First-principles data

cubic Gd3CuO6 [Ia-3] was studied in r2SCAN+rVV10, where its net magnetic moment μ equals 1.9 μB per atom.
monoclinic Cu2CdIn2Se5 [Cm] was studied in r2SCAN+rVV10, where its mass density equals 5.73 g/cm^3, its formation energy with respect to competing phases equals 11 meV per atom and its cohesive energy per atom equals 3.39 eV atom⁻¹.
Cd2Ge2SbP3 [C2] was studied in r2SCAN+rVV10, where its net magnetic moment μ equals 0.0 μB per atom.
Within revTPSS, CuAu II is found to have a mass density of 15.24 g/cm^3 and a density of states at the Fermi level of 0.27 per eV per atom. Measurements on CuAu (tetra-auricupride, P4/mmm) find a density of 15.03 g/cm³.
Within r2SCAN+rVV10, a neutral Se vacancy in Rb2Hg3Se4 [Ibam] (Se-rich) is found to have a formation enthalpy of 1.3 eV.
Ag2CdSiTe2Se2 [C2] was studied in the study of doping limits (r2SCAN+rVV10, against HSE06's band edges), where its n-type Fermi-level limit below EC equals 0.59 eV and its p-type Fermi-level pinning energy above the valence-band maximum equals 0.32 eV.
Within r²SCAN, hexagonal BaNi2Al9 [P6/mmm] is found to have a mass density of 3.87 g/cm^3, a formation energy with respect to competing phases of -10 meV per atom, a cohesive energy per atom of 4.04 eV atom⁻¹ and a density of states at the Fermi level of 0.33 per eV per atom. In the lab, it shows a density of 3.8 g/cm³ (single crystal, measured density).
tetragonal NaCaBi [P4/nmm] was studied in r2SCAN+rVV10, where its net magnetic moment μ equals 0.0 μB per atom.
rhombohedral Mn2Pd3CuIn2 [R3m] was studied in r²SCAN, where its mass density equals 9.42 g/cm^3, its formation energy with respect to competing phases equals 33 meV per atom, its cohesive energy per atom equals 3.86 eV atom⁻¹ and its density of states at the Fermi level equals 0.33 per eV per atom.
Within HSE06 with spin-orbit coupling where it matters, at 300 K, monoclinic Sr8PtSi2O14 [C2] is found to have a HSE06 electron DOS mass of 6.04 mₑ.
Within r²SCAN, tetragonal LaZn11 [I41/amd] is found to have a mass density of 7.53 g/cm^3, a formation energy with respect to competing phases of -2 meV per atom, a cohesive energy per atom of 1.94 eV atom⁻¹ and a density of states at the Fermi level of 0.25 per eV per atom. Experimentally, it has a density of 7.27 g/cm³ (BaCd11 type, X-ray density, X-ray powder diffraction).
The (100) surface of MgZr3 [Pm-3m] was studied in r²SCAN (remark: on the Zr side of (100), with the saddle 0.72 eV below the gas), where its r2SCAN activation energy for H2O dissociation from the gas phase equals 0.00 eV.
a (001)-oriented triclinic PbNi4O8 surface [P-1] was studied in r²SCAN, where its surface energy γ equals 0.3 J/m².
Within a hydrogen-like model (on r2SCAN's band mass), Sc on Ge's site in Cd2Ge2AsP3 [C2] (remark: a hydrogen-like estimate) is found to have an acceptor transition level relative to the valence band maximum of 0.02 eV and a deepest defect level measured from the nearest band edge of 0.02 eV.
Within GGA-PBEsol, a (310)-oriented monoclinic Zr5N2 surface [C2/c] is found to have a surface energy γ of 2.1 J/m².
Within r2SCAN, against HSE06's band edges, an interstitial Ga atom (Ga_i) in tetragonal HfZr3O8 [I-42m] is found to have a donor transition level below the conduction band minimum of 1.14 eV, an acceptor transition level relative to the valence band maximum of 4.69 eV and a deepest defect level measured from the nearest band edge of 1.16 eV.